DFT results

## NdRhSi₃ (space group I4mm)
r2SCAN meta-GGA results
magnetic moment per atom: 0.64 μ_B/atom

## O₁₂ReSc₆ (space group R-3)
HSE06 hybrid DFT results
calculated widest band gap in the vicinity of the Fermi level: 1.825 eV
calculated energy gap between occupied and unoccupied states: 1.586 eV
maximum local spin moment: 0.549 μ_B

## As₂Au₄Ba, thin film exposing the (100) face, around 12 Å in thickness, indices relative to the ordered structure's axes, outermost Au exchanged for Cu
HSE06 hybrid DFT results
density of states within about 0.2 eV of the Fermi energy: 0.270 states/eV per atom

## Ag₂Cu₇ (110) (space group I4/mmm), 5.8-Å-thick slab
GGA-PBEsol results
surface energy per unit area: 1.54 J/m2

## AsLu₁₂PS₈ (space group Amm2)
PET-OMAD-S (machine-learned potential) results
remark: doubtful: the cell and its end members may not have kept one structure
mixing energy relative to Lu₆AsS₄ and Lu₆PS₄ in the Cmcm structure: 0.320 meV/atom

## AuPt₄Sn (space group P2₁/m)
GGA-PBEsol results
enthalpy of formation: -0.19 eV per atom

## AlCu₅P (space group P4/mmm), neutral vacancy on the copper sublattice (12-fold site), 28 atoms per supercell
HSE06 hybrid DFT results
density of states within about 0.4 eV of the Fermi energy: 0.261 states/eV per atom

## Pb3SnSe2Te2 (space group P4mm), Ag substituting for Sn, 1 in 4
rVV10 results
energy of substitution: 0.89 eV

## ZrTi3Te8, neutral Ti vacancy in a sheet, 36-atom cell
GGA-PBEsol results
calculated energy gap between occupied and unoccupied states: 0.000 eV

## As₄Fe (space group C2/m)
GGA-PBEsol results
density of states within about 0.2 eV of the Fermi energy: 0.086 states/eV per atom

## AgAu₄ (space group I4/mmm), neutral vacancy on the gold sublattice (next to 12 Au), 25 atoms per supercell
OFR2 results
density of states within about 0.4 eV of the Fermi energy: 0.267 states/eV per atom

## AsLi₂S₄Tl (100) (space group I-42m), 6.6-Å-thick slab
r2SCAN meta-GGA results
calculated energy band gap: 2.29 eV

## Au₃Cu₂Zn₃ (space group P-62m), substitutional gallium on the gold site, 1 out of 9
r2SCAN meta-GGA results
remark: doubtful: the k-mesh, or the interpolation on it, may be too coarse
energy of substitution: 0.28 eV

## Ca₃Sn (0001) (space group P6₃/mmc), 11.1-Å-thick slab
mBEEF results
remark: doubtful: it includes the strain energy of another functional's geometry
surface energy per unit area: 0.66 J/m2

## In₄N₂PSb (space group Amm2), substitutional arsenic on the antimony site, 1 out of 4
r2SCAN+SOC results
density of states within about 0.4 eV of the Fermi energy: 0.134 states/eV per atom

## Ca₂GeS₄ (010) (space group Fddd), 12.1-Å-thick slab
TM results
ionization potential (IP): 6.10 eV